First-principles data

According to RPBE ΔSCF on r2SCAN+rVV10 geometries, an O atom (bonded to C) of intact adsorbed CO on clean Si-Co-Si trilayer-terminated CoSi2(111) (surface concentration Γ = 0.91 nm⁻²) (remark: not checked against measurements) has a ΔBE(O 1s) vs. O bonded to C in CO(g) (adsorbate-free surface work function Φ added) of -5.56 eV.
At the PBE0-D3(BJ)//ωB97X-D3(BJ) level, the removal of one chlorine atom from an isolated AlCl(SH) molecule to leave Al(SH) (remark: not checked against measurements) shows a bond dissociation energy at 0 K of 3.42 eV.
According to rev-vdW-DF2, AlFI2 adsorbed on Al/Ni-terminated NiAl(110) (remark: this method missed its lab check; a bond is so stretched that an adsorbate may be little more than its pieces; some starts fell apart, so it may be short-lived) has an adsorption energy, with more negative values meaning stronger binding of -2.18 eV and a formation energy referenced to solid Al and gas-phase HF, HI and H2 of -5.21 eV.
According to PBE0-D3(BJ), gaseous Bi(SiH3)Cl2 has a molecular dipole of 3.65 D, a HOMO eigenvalue of -7.36 eV, a calculated H-L gap of 5.09 eV, a zero-point correction of 69.2 kJ/mol, a standard molar entropy S°_m(298 K) of 383 J/(mol K) and a harmonic frequency of the mode with the highest IR intensity of 824 cm⁻¹.
According to HSE06 on r2SCAN geometries, an O atom (bonded to 2 In and 1 Ga at 1.92 to 2.13 Å) in a-InGaZnO4 obtained at a quenching rate of 270 K ps⁻¹ (quenched sample no. 7, free of defects) (remark: such values missed their lab check; a learned potential made the glass) has a nuclear quadrupole coupling constant C_Q of ¹⁷O of 5.84 MHz.
At the r2SCAN level, an O atom (bonded to 4 Zn; 3.99 Å from the defect) at interstitial H (charge -1; as a hydroxyl; nearest metals Zn at 2.4 Å, Zn at 2.6 Å, Zn at 2.7 Å, Zn at 2.7 Å and Zn at 2.9 Å) in amorphous In-Zn-O with In:Zn = 1:1 (remark: not checked against measurements; a learned potential made the glass; it may ionize in a larger cell; metals trap two of the electrons, and in HSE06 such forms are almost never as stable as charge +1; includes a lasting rearrangement of the glass; without the cell's charged background, about 0.2 eV higher per unit of positive charge; with the core hole its sign may differ) shows an initial-state O 1s core-level shift (CLS) from the mean O binding energy in the defect-free film of 0.46 eV and a change in the atom's initial-state O 1s binding energy on introducing the defect of 0.21 eV.
At the PBE0-D3(BJ)//ωB97X-D3(BJ) level, the appearance of F⁺ from gaseous WF4(NH2) under electron impact (co-products: WF3(NH2) + 2 e⁻) (remark: not checked against measurements) shows a 0 K thermochemical threshold energy of 22.79 eV.
According to r2SCAN+rVV10, the band of the rock of NH2 bonded to Si (mixed with the bend of OH bonded to Si; the lower in wavenumber of 2 such; one mode per cell) on amorphous Si2N2O surface terminated with 1.7 NH2, 3.4 OH and 3.4 NH groups per nm² (computational cell 1.2 nm² in area) (remark: not checked against measurements; one small patch, and a learned potential made the glass) has an IIR per cell (E ⊥ surface) of 15 km/mol.
According to r2SCAN+rVV10, the reaction GeH3CH3(g) → GeH2CH3* + H* (dissociative adsorption) at the two atoms of one dimer (bare Si and bare Si) on clean Si(001)-(2×1) (slab model with a 2.36 nm² lateral cell) has a new Ge-Si bond length in the product of 2.38 Å and a new H-Si bond length in the product of 1.49 Å.
According to transition-state theory on optB88-vdW//r2SCAN+rVV10 (no better than guessing on published processes), the initial uptake of bis(cyclopentadienyl)ruthenium after the inhibitor ethanol (100 Pa; a full layer wherever it stays) on bare TiN(100) vs. amorphous SiO2 (4.1 OH nm⁻²) (precursor pressure at the surface 10 Pa) (remark: r2SCAN+rVV10 missed its lab check on sticking probabilities; first steps on ideal surfaces, not a film's selectivity; one patch of a glass that a learned potential made; the slab has a lower form; this approach missed its lab check on selectivity; uptake on TiN(100) may be too low) has a log10(rate on TiN(100) / rate on SiO2) at 150 °C of -21.8, a log10(rate on TiN(100) / rate on SiO2) at 250 °C of -18.4 and a log10(rate on TiN(100) / rate on SiO2) at 350 °C of -16.1.
At the ωB97M-V//ωB97X-D3(BJ) level, the gas-phase dissociative electron attachment e⁻ + Ru(C2Me2)(CO)3 → Ru(CO)3⁻ + MeC≡CMe (C2Me2: 2-butyne) (remark: not checked against measurements) shows a 0 K thermochemical threshold energy of 0.25 eV.
At the rev-vdW-DF2 level, CH2CCH on Al/Sc-terminated Al3Sc(111) (remark: this method missed its lab check) shows a formation energy with CH4(g) and H2(g) as reference states of 3.31 eV.
At the ωB97X-D3(BJ) level, gaseous Zr(iPr)(OMe)3 (name: isopropyltrimethoxozirconium) shows a Zr–C distance (center to ligand) of 2.232 Å, a Zr–O distance (center to ligand) of 1.929 Å, a minimum bond angle θ(C–Zr–O) of 104 °, a θ_max(C–Zr–O) of 105 ° and an oxygen–zirconium–oxygen angle of 114 °.
At the PBEsol (partly with r2SCAN force constants) + T-matrix and Boltzmann transport level, Mo on Si's site in 3C-SiC in F-43m (charge +2, no free-carrier scattering, 1e20 defects/cm³) (remark: the same calculation in r2SCAN missed its lab check on dopants that give free carriers; may not be converged in the phonon mesh; from a small supercell, whose images affect the defect strongly) shows a κL (300 K, defect mass perturbation only) of 213 W m-1 K-1.
According to LAK on r2SCAN geometries, bulk InP (F-43m) in which Ge substitutes for 6.25% of the P (N_Ge = 1.2×10²¹ cm⁻³) (periodically arranged neutral impurities, cell dimensions from r2SCAN+rVV10 for the undoped crystal, no spin-orbit interaction) (remark: the same calculation in HSE06 missed its lab check; the mass is rough, as the band is strongly mixed) has a hole conductivity effective mass of 0.560 mₑ and an unscreened plasma frequency of 1.74 eV.
According to PBEsol + dilute-defect thermodynamics, Pd2Si in P-62m (0.2 at.% excess Pd) (remark: the same calculation in r2SCAN missed its lab check on diffusion in compounds; a lower path may exist; may depend on the cell's size; the crystal distorts easily, so it may depend on the cell) has an effective activation energy for divacancy-mediated diffusion along the c axis at 300 °C (formation + migration) of 2.69 eV.